DFT results

Formula; Case; Method; Remark; Energy of the transition state relative to the gas-phase reactant [eV]
the reaction MoO2F2* → MoO2F* + F* on Mo(110) precovered with 10.7 CO per nm²; 1.12 nm² cell; RPBE//rev-vdW-DF2; "the barrier may be too high, as the path starts above the reactants' lowest state; the layer rearranges into a higher form than its reference, and a lower one may exist; any barrier to entering the layer is left out"; 1.83
reaction Rh(C2H4)2(acac)* → Rh(C2H4)(acac)* + C2H4* on Rh(111) precovered with 10.2 O per nm²; 1.57 nm² cell, acac: acetylacetonate; optB88-vdW//rev-vdW-DF2; "the same calculation in rev-vdW-DF2 missed its lab check on clean surfaces' barriers; any barrier to entering the layer is left out"; -0.80
CH3CH2I(ads) → CH2CH2I(ads) + H(ads) on Me-amd-precovered (3.1 nm⁻²) Ru(0001); 1.59 nm² cell, Me-amd: N,N'-dimethylacetamidinate; rev-vdW-DF2; "this method missed its lab check on clean surfaces' barriers; any barrier to entering the layer is left out; only an estimate, as no saddle converged; a reactant or product has no intact minimum; further bonds break past the saddle"; 0.14
reaction Ir(MeCp)(cod)* → Ir(cyclo[CCH2CH2CHCHCH2CH2CH])(MeCp)* + H* on Ir(211) precovered with 5.5 H per nm²; 1.82 nm² cell, cod: 1,5-cyclooctadiene; rev-vdW-DF2; "this method missed its lab check on clean surfaces' barriers; the barrier may be far too high, as the path may not begin at the reactant's lowest pose; any barrier to entering the layer is left out"; -2.45